According to HSE06 hybrid DFT, Ga_Al point defect close to the interface of amorphous Al₂O₃ on amorphous InGaZnO₄ (distance to interface 2 = 4.9 Å, in a-Al₂O₃, O coordination number 5) (remark: one site in one model; shallow levels aren't counted) has a stable charge state across the a-InGaZnO₄ band gap of 0.00 e.
At the TASK level, an O vacancy near the interface of amorphous SiO2 on amorphous InGaZnO4 (model 2) (5.7 Å into the amorphous SiO2 from interface 2) (remark: one site in one model; shallow levels aren't counted; includes a wider rearrangement of the stack) shows a stable charge state across the a-InGaZnO₄ band gap of 2 e.